Simulation summary

* K$_{2}$Rh$_{2}$Se$_{3}$S [#8]: PBEsol+DMFT highest long-lived on-site d-electron moment in the paramagnetic (PM) phase 0.000 μB, maximum equal-time d-shell moment 1.162 μB
* GeSi7 [I-42m], Sb substituting for Si (site 2 of 3), 1 in 28: GGA-PBEsol substitutional energy 0.86 eV
* Ru$_{4}$Rh$_{3}$ [#176], (0001) slab, 6.4 Å thick film: r²SCAN calculated E$_{g}$ 0.00 eV
* TiRu$_{2}$NiSi$_{2}$ [#99]: PET-OMat-S (machine-learned potential) V/N 12.9 Å³ per atom